Computed values

1. monoclinic hafnium oxide, (C_O–Mg_Hf) defect complex, charge 0, spin 1, on the O site with 3 Hf at a mean 2.08 Å, about C1 symmetry, nucleus: O with 1 C at 1.33 Å, 1 Mg at 2.15 Å and 2 Hf at 2.18 to 2.73 Å, 1.33 Å from the atom with the most spin: HSE06 (remark: the ground state is unsure) principal component of A(¹⁷O) with the smallest absolute value 10.6 MHz, ¹⁷O principal hyperfine coupling constant (middle by magnitude) -21.7 MHz, ¹⁷O HFC principal value Aii (greatest in magnitude) -31.8 MHz, core-polarization contribution to the ¹⁷O isotropic hyperfine coupling constant 19.6 MHz
2. theta-Al2O3 in C2/m, N on O's site next to N on O's site, charge -1, spin 1/2, on the O site with 3 Al at a mean 1.79 Å and the O site with 3 Al at a mean 1.79 Å, about C2h symmetry, nucleus: O with 3 Al at 1.74 to 1.87 Å, 2.94 Å from the atom with the most spin, mean of 4 alike: HSE06 (remark: this charge is never the stable one) principal component of A(¹⁷O) with the smallest absolute value 0.56 MHz, ¹⁷O principal hyperfine coupling constant (middle by magnitude) 0.88 MHz, ¹⁷O HFC principal value Aii (greatest in magnitude) 1.05 MHz, core-polarization contribution to the ¹⁷O isotropic hyperfine coupling constant -0.05 MHz
3. monoclinic zirconia, Pd_Zr defect, charge +1, spin 1/2, about C1 symmetry, nucleus: O with 3 Zr at 2.03 to 2.18 Å, 2.99 Å from the atom with the most spin: HSE06 (remark: a lower, rearranged state exists) principal component of A(¹⁷O) with the smallest absolute value 0.39 MHz, ¹⁷O principal hyperfine coupling constant (middle by magnitude) 0.64 MHz, ¹⁷O HFC principal value Aii (greatest in magnitude) -11.4 MHz, core-polarization contribution to the ¹⁷O isotropic hyperfine coupling constant 3.22 MHz